Calculated properties

| crystal | system | method | remark | energy gain per atom on clustering of isolated adatoms (positive if clustering is favourable) [eV] |
|---|---|---|---|---|
| Sb_4 supported on non-terminated Si(100) with a p(2×2) buckled-dimer structure | lowest form found, unreacted with the surface | HSE06+D3(BJ)//r²SCAN+rVV10 | the same calculation in r2SCAN+rVV10 missed its lab check; the intact adatom is only metastable | 0.64 |